DFT results

Crystal & Symmetry & Method & Result \\
\hline
Cr2S2IBr & Pmm2 & r2SCAN+rVV10 & Bader volume averaged over Cr sites 10.0 Å^3; Bader volume averaged over S sites 23.1 Å^3; Bader volume averaged over I sites 42.5 Å^3; Bader volume averaged over Br sites 34.7 Å^3 \\
InMgCs2Sb2 & Ibam, No. 72 & r2SCAN+rVV10 & number of electrons in occupied 5p states per Cs atom 5.9; centre of gravity of the occupied Cs 5p states with respect to the Fermi energy -10.57 eV; number of electrons in occupied 5s states per In atom 1.5; centre of gravity of the occupied In 5s states with respect to the Fermi energy -4.99 eV; number of electrons in occupied 5p states per In atom 1.8; number of electrons in occupied 5s states per Sb atom 1.7 \\
Ca5MgCl12 & C2/m & r2SCAN+rVV10 shifted to the HSE06 gap & long-wavelength limit of the optical refractive index n∞ 1.68; electronic part of the relative permittivity (εel) 2.82; index of refraction at 589 nm 1.70; zero-frequency electronic birefringence Δn(0) 0.037; birefringence value (Δn) at λ = 589 nm 0.039; Abbe number Vd 47 \\
Ti3MnN & Cmcm & r²SCAN & cell volume per atom 13.7 Å³/atom \\
GaY4Te3 & Cmmm, No. 65 & r2SCAN+rVV10 & cell volume per atom 28.4 Å³/atom \\
Ga2Zn4Ba & Cmmm, No. 65 & r²SCAN & intraband plasma frequency 5.68 eV; RMS Fermi velocity 8.89 ×10⁵ m/s; product of resistivity and mean free path 14.1 ×10⁻¹⁶ Ω m²; ħω_p,min 5.07 eV; largest principal value of ωp 5.97 eV; best-axis ρλ 12.9 ×10⁻¹⁶ Ω m² \\
Nb5Sb4 & I4/m & r²SCAN & average imaginary part of the interband relative permittivity (800–2500 nm) 35 \\
SnBaAs & P4/nmm, No. 129 & r2SCAN+rVV10 & zz component of the Ba electric-field-gradient tensor in its principal axis system 10.5 ×10²¹ V/m²; asymmetry parameter of the electric field gradient at Ba 0.00; Ba NQCC (absolute value) 59.9 MHz; frequency of the uppermost Ba NQR line 29.9 MHz; zz component of the Sn electric-field-gradient tensor in its principal axis system -22.9 ×10²¹ V/m²; asymmetry parameter of the electric field gradient at Sn 0.00 \\
Y2PdN2 & I4/mmm & r²SCAN & Bader volume averaged over Y sites 13.1 Å^3; Bader volume averaged over Pd sites 22.0 Å^3; Bader volume averaged over N sites 13.6 Å^3 \\
K3Ce3MgSe8 & R-3m & HSE & maximum absolute local magnetic moment on Ce (atomic-sphere integration) 0.98 Bohr magnetons \\
Ba5As2 & C2/c, No. 15 & r2SCAN+rVV10 & formation energy per atom -0.95 eV per atom \\
Fe21Al2B6 & Fm-3m & r²SCAN & mean atoms-in-molecules (AIM) charge on Fe 0.11 e; mean atoms-in-molecules (AIM) charge on Al 1.48 e; mean atoms-in-molecules (AIM) charge on B -0.89 e \\